CrAu3 (Pm-3m, no. 221), biaxial ε_∥ = +2%, (001) plane by TM → magnetic moment 1.12 μ_B/atom
NpOSe (P4/nmm, no. 129), uniaxial [100] strain of +2.4%, laterally clamped by DFT-HSE06 (remark: doubtful: the cells may be in different spin or electronic states, so their differences needn't come from the stated change) → magnetic moment 1.00 μ_B/atom
Rh3Ga (Fm-3m) by DFT-PBEsol → magnetic moment 0.32 μ_B/atom
VFe2C (Pna21), -0.75% uniaxial strain along [100] by DFT-r2SCAN (remark: doubtful) → magnetic moment 0.85 μ_B/atom
Y5FeAg4 (P4/mmm, no. 123) by DFT-PBEsol → magnetic moment 0.12 μ_B/atom
MgCoAl4O8 (F-43m, no. 216) by DFT-HSE06 → magnetic moment 0.21 μ_B/atom
Rb2MnFeC6N6 (Fm-3m), -1% uniaxial strain along [111] by AM05 → magnetic moment 0.06 μ_B/atom
TiHf2VO8 (C222) by OFR2 → magnetic moment 0.08 μ_B/atom
Fe3Ru5 (P2/m, no. 10) by DFT-PBEsol → magnetic moment 0.00 μ_B/atom
iron distannide (Fddd, no. 70) by DFT-r2SCAN → magnetic moment 0.78 μ_B/atom
V2Se3Te (P-6m2) by DFT-PBEsol → magnetic moment 0.28 μ_B/atom
Mn3Co (Immm, no. 71) by DFT-r2SCAN → magnetic moment 3.13 μ_B/atom
NiOF3 (C2/m, no. 12), uniaxial [010] strain of -2.4%, laterally clamped by LDA+U → magnetic moment 0.40 μ_B/atom
Pd3Mn7 (C2/m, no. 12), in the Pd3Ni7 lattice by DFT-PBEsol (remark: doubtful) → magnetic moment 0.49 μ_B/atom
Fe2IrRh3Pt3 (Cm), +1.5% biaxial strain in the (010) plane by DFT-PBEsol (remark: not the ground state) → magnetic moment 0.71 μ_B/atom
Mn2Fe3Pt2Ni (Pmm2, no. 25), at p = 9 GPa by DFT-HSE06 (remark: not the ground state; doubtful: it relaxed to a cell whose proportions differ from the given one's by over 8%) → magnetic moment 2.46 μ_B/atom
Tl2MnSiSe4 (I-42m, no. 121) by DFT-HSE06 → magnetic moment 0.00 μ_B/atom
Ag2CrO2 (P-3m1, no. 164), all spins aligned parallel by DFT-HSE06 → magnetic moment 0.54 μ_B/atom
C4H12Br4FeAs (F-43m, no. 216) by HSE06+D3 → magnetic moment 0.23 μ_B/atom
dicalcium ruthenate (Cmce, no. 64), at p = 12 GPa by DFT-PBEsol → magnetic moment 0.14 μ_B/atom
RaCr2Bi2 (I4/mmm, no. 139) by DFT-r2SCAN → magnetic moment 0.00 μ_B/atom
MgMnPd2 (R-3m, no. 166) by DFT-PBEsol → magnetic moment 0.00 μ_B/atom
Ba2SrFeS6 (I4/m, no. 87) by OFR2 → magnetic moment 0.39 μ_B/atom
americium oxychloride (P4/nmm, no. 129), ε_[110] = +1.5%, uniaxial by AM05+U → magnetic moment 2.00 μ_B/atom